First-principles data

When the reaction CH3C(CH2)O* → CH3C(CH)O* + H* on Ru(0001) is calculated with optB88-vdW//rev-vdW-DF2 (remark: not checked against measurements), the reaction energy at infinite separation of the adsorbed species is -0.33 eV.